Simulation summary

DFT (r2SCAN) run on Ge (germanium) (space group Fd-3m), Hf on Ge's site at the Lomer edge dislocation, Burgers vector 1/2⟨110⟩, line along ⟨110⟩, glide plane (001), core structure: 5/7 ring, one defect per 16.1 Å of line (remark: the crystal between the cell's cores is strongly sheared) finished: d_NN(Hf) at the dislocation core, q = 0 = 2.61 Å, Löwdin atomic charge of Hf at the dislocation core (defect charge state 0) = 0.73 e, separation between the most favourable binding site and the centre of the dislocation core in charge state 0 = 4.7 Å, excess Voronoi volume of its most stable site in the clean dislocation core, for charge state 0 = 2.5 %